VSnS4 (P3m1), -2.25% (0001) biaxial strain by PBE+D3(BJ) -> unit-cell parameter a 3.392 Å, cell length c 11.57 Å, crystal density 4.290 g/cm^3, average distance from each atom to its closest neighbor 2.450 Å, shortest bond length from S to its first coordination sphere 2.386 Å, longest S–neighbour distance in the first coordination sphere 2.513 Å
ordered GeS0.25Se0.75 (Pm) by rev-vdW-DF2 -> unit-cell parameter a 4.387 Å, b-axis length 3.836 Å, cell length c 10.91 Å, crystal density 5.063 g/cm^3, average distance from each atom to its closest neighbor 2.539 Å, lattice parameter β (conventional cell) 90.33 degrees
Ti3Cu2Al (Pmmn) by r2SCAN -> unit-cell parameter a 2.893 Å, b-axis length 8.630 Å, cell length c 7.149 Å, crystal density 5.538 g/cm^3, average distance from each atom to its closest neighbor 2.604 Å, shortest bond length from Ti to its first coordination sphere 2.700 Å
Hf2ZrSSe5 (P3m1), -1.6% biaxial strain in the (0001) plane by PBE+D3(BJ) -> unit-cell parameter a 3.650 Å, cell length c 18.15 Å, crystal density 6.938 g/cm^3, average distance from each atom to its closest neighbor 2.634 Å, shortest bond length from S to its first coordination sphere 2.545 Å, longest S–neighbour distance in the first coordination sphere 2.545 Å
Al3B5N8 (Pmm2), under 1 GPa pressure by rev-vdW-DF2 -> unit-cell parameter a 2.703 Å, b-axis length 6.140 Å, cell length c 9.700 Å, crystal density 2.548 g/cm^3, average distance from each atom to its closest neighbor 1.525 Å, shortest bond length from Al to its first coordination sphere 1.695 Å
NiNbPAs (Pnma) by PBE -> unit-cell parameter a 5.513 Å, b-axis length 3.473 Å, cell length c 12.35 Å
ordered WSe1.5Te0.5 (P3m1) by PBE+D3(BJ) -> unit-cell parameter a 3.332 Å, cell length c 13.03 Å, crystal density 9.707 g/cm^3, average distance from each atom to its closest neighbor 2.569 Å
ZrMoN2 (P-6m2), +0.75% biaxial strain in the (0001) plane by PBEsol -> unit-cell parameter a 2.958 Å, cell length c 5.786 Å, crystal density 8.147 g/cm^3, average distance from each atom to its closest neighbor 2.197 Å, shortest bond length from Mo to its first coordination sphere 2.154 Å, longest Mo–neighbour distance in the first coordination sphere 2.154 Å